Simulation summary

formula; system; method; remark; segregation energy from its most stable site in bulk Rh (negative if bound) [eV]
Ni diffusion along the coincident-site Rh(111)/Si3N4(0001) heterointerface (β-Si3N4); commensurate 25:3 interface supercell, rotated 30°, Si3N4 strained 2%/2%; PBEsol; "the same calculation in r2SCAN missed its lab check; an idealized interface"; -0.38